MgB2C2 (Pnnm), +5.4% [010]/[001] shear strain by r2SCAN meta-GGA (remark: without LO-TO splitting) => highest phonon wavenumber at q = 0 (without LO–TO splitting) 1166 cm-1
In3AlP3Bi (R3m) by revTPSS (remark: doubtful: it includes the strain energy of another functional's geometry) => E_f -0.1 eV/atom
VPbO2 (R-3m) by DFT (PBEsol) => mean atomic volume 14 Å3/atom
SnPtS2Se2 (P3m1) by HSE06+D3(BJ) => calculated minimum direct energy gap 1.913 eV